formula & space group & system & experiment & method & remark & result \\
\hline
rhombohedral Sb & R-3m & +1% strain along the [11-20] axis, no transverse cell relaxation & - & PET-MAD-S 1.6 (machine-learned potential) & - & strain energy 0.796 meV per atom; uniaxial stress (tension positive) 0.799 GPa \\
Ga2AlAs3 & P3m1 & +2% uniaxial strain along [11-20] & - & MACE-MPA-0 (machine-learned potential) & - & frequency of the lowest Γ-point optical mode (negative values denote imaginary frequencies) 52.61 1/cm \\
FeLiO$_{8}$S$_{2}$ & C2/m & - & - & SCAN & - & net magnetization 0.42 Bohr magnetons per atom \\
t-O$_{2}$Zr & - & - & static permittivity 26 (tetragonal, ceramic, 298 K, at 100 kHz) & DFT-PBEsol & - & static dielectric constant 50.0 \\
AlAsGaSb & R3m & +2.25% shear deformation between [0001] and [1-100] & - & DFT-PBEsol & - & frequency of the lowest Γ-point optical mode (negative values denote imaginary frequencies) 48.21 1/cm \\
ordered GaTe$_{0.5}$S$_{0.5}$ & R-3m & - & - & revTPSS & doubtful: it includes the strain energy of another functional's geometry & ΔH$_{f}$ -0.25 eV atom⁻¹ \\
ordered IrGe$_{0.5}$Si$_{0.5}$ & P2$_{1}$ & +0.75% isotropic strain within the (001) plane & - & DFT-PBE & - & mean atomic volume 14.3 A^3/atom \\
O$_{6}$Pb$_{2}$SnTi & I4/m & - & - & DFT-PBE & - & conduction-band effective mass 0.37 mₑ \\
Mo$_{5}$Ta$_{3}$ & Pmmm & +3% isotropic strain within the (010) plane & - & EAM (force field) & - & strain energy 32.04 meV per atom; mean in-plane stress σ$_{∥}$ (positive = tensile) 9.852 GPa \\
VWS4 & P-6m2 & at 1 GPa & - & optB88-vdW & - & N(E) within ~0.2 eV of E$_{F}$ 0.312 states/eV per atom; spin polarization P close to the Fermi level -39.64 %; largest on-site spin moment 0.709 Bohr magnetons \\
B$_{3}$GaN$_{2}$P$_{2}$ & P3m1 & - & - & r2SCAN+rVV10 & doubtful: it includes the strain energy of another functional's geometry & ΔH$_{f}$ 0.06 eV atom⁻¹ \\
Al$_{2}$InO$_{6}$Sc & Cm & - & - & DFT (r2SCAN) & - & lattice parameter a 11.90 angstrom; cell parameter along the b axis 3.118 angstrom; c 5.869 angstrom; ρ 4.749 g cm⁻³; mean nearest-neighbour distance 1.880 angstrom; β (conventional cell) 96.05 ° \\
2H-CuO$_{2}$Sc & P6$_{3}$/mmc & - & - & MACE-MPA-0 (machine-learned potential) & - & Voigt–Reuss–Hill shear modulus 40.79 GPa; aggregate Young's modulus Y (VRH) 111.5 GPa; elastic constant C$_{11}$ 212.1 GPa; elastic constant C$_{12}$ 73.66 GPa; elastic constant C$_{13}$ 95.67 GPa; elastic constant C$_{33}$ 334.2 GPa \\
ordered In$_{0.75}$Ga$_{0.25}$Bi & P-43m & - & - & PET-OMat-S (machine-learned potential) & - & ΔH$_{f}$ 0.04 eV atom⁻¹ \\
ISSb & Pnma & uniaxially strained by +2.25% along [001] & - & PBE+D3(BJ) & - & largest Sb–ligand distance in the first coordination shell 2.686 angstrom; mean transverse strain ε$_{trans}$ -0.468 % \\
AsInSTe$_{2}$ & - & two-dimensional crystal & - & DFT-PBE & doubtful: it includes the strain energy of another functional's geometry & ΔH$_{f}$ -0.04 eV atom⁻¹ \\
ordered InTe$_{0.5}$Se$_{0.5}$ & R3m & - & - & r2SCAN+D3(BJ) & - & direction-averaged hole mass m$_{h}$ (harmonic mean) 0.120 mₑ \\
AlAs$_{2}$Ga$_{2}$P & Imm2 & -0.5% isotropic strain within the (001) plane & - & RPBE & - & mean atomic volume 23.3 A^3/atom \\
Hf$_{4}$S$_{2}$Se$_{3}$Te$_{3}$ & P3m1 & - & - & DFT (r2SCAN) & doubtful: it includes the strain energy of another functional's geometry & ΔH$_{f}$ -1.20 eV atom⁻¹ \\
ReSSe & P3m1 & - & - & DFT-PBEsol & doubtful: it includes the strain energy of another functional's geometry & ΔH$_{f}$ -0.24 eV atom⁻¹ \\
PSbScTa & P-6m2 & - & - & PET-OMat-S (machine-learned potential) & - & frequency of the lowest Γ-point optical mode (negative values denote imaginary frequencies) 73.17 1/cm \\
SiTiV & F-43m & - & - & SevenNet-l3i5 (machine-learned potential) & - & ΔH$_{f}$ 0.31 eV atom⁻¹ \\
KAlTe2 & I4/mcm & +2% biaxial strain in the (001) plane & - & DFT-PBEsol & - & calculated min. direct gap 1.739 eV \\
CSeTe$_{3}$ & Cm & - & - & rev-vdW-DF2 & - & N(E) within ~0.2 eV of E$_{F}$ 0.279 states/eV per atom \\
GeSi7 & P-43m & -2.25% biaxial strain in the (001) plane & - & GFN1-xTB (tight binding) & without LO-TO splitting & highest optical phonon frequency at Γ 460 1/cm \\
MgO$_{2}$Sn & P2$_{1}$/m & - & - & PET-MAD-S 1.6+D3(BJ) (machine-learned potential) & - & mean atomic volume 15.6 A^3/atom \\
AlAsInSb & Pm & - & - & SevenNet-0 (machine-learned potential) & without LO-TO splitting & highest optical phonon frequency at Γ 301 1/cm \\
Br$_{4}$CuKRb & I-4m2 & - & - & DFT-PBEsol & - & mean atomic volume 36.5 A^3/atom \\
Nb4TaN5 & R-3m & - & - & DFT (LDA) & - & ρ 9.989 g cm⁻³; mean nearest-neighbour distance 2.172 angstrom; lattice parameter a 3.083 angstrom; c 37.72 angstrom; average nearest-neighbor distance at the 6-coordinate Ta site 2.160 angstrom \\
CNNbZr & P4mm & 17% unlike-species pairs, P4mm ordering & - & DFT-PBEsol & - & N(E) within ~0.4 eV of E$_{F}$ 0.380 states/eV per atom \\
Al$_{2}$NP & P-6m2 & - & - & MACE-MPA-0+D3(BJ) (machine-learned potential) & - & elastic constant C$_{11}$ 203.2 GPa; elastic constant C$_{12}$ 241.1 GPa; elastic constant C$_{13}$ 15.63 GPa; elastic constant C$_{33}$ 117.3 GPa; elastic constant C$_{44}$ 21.40 GPa \\
TmP & Fm-3m & - & - & r2SCAN+D4 & not the ground state & N(E) within ~0.2 eV of E$_{F}$ 2.520 states/eV per atom; average Fermi velocity 1.154 10⁵ m/s; spin polarization P close to the Fermi level -91.61 %; largest on-site spin moment 1.673 Bohr magnetons \\